Computed values

formula & system & theory & remark & result \\
\hline
polar orthorhombic (Pca21) HfO2 with La on 6.25% of the cation sites and compensating vacancies on 1.56% of the O sites, with the dopants filling adjacent cation planes in turn, normal to the polar phase's c axis & stress-free, Hf30La2O63 cell & HSE06 & not checked against measurements & lattice constant a 5.269 Å; lattice constant b 5.069 Å; lattice constant c 5.096 Å \\
perovskite BaTiO$_3$ with 1 substitutional Sc_Ti and 1 interstitial H in 8 formula units & most favorable arrangement found, cell and ions relaxed, space group P1, referred to pseudo-cubic axes a ≤ b ≤ c & LDA & not checked against measurements & lattice constant a 3.948 Å; lattice constant b 3.985 Å; lattice constant c 4.007 Å; volume per formula unit 63.04 Å³; mean bond angle at the anions that join octahedra 173.9 degrees; largest deviation of a cell angle from 90° 0.4 degrees \\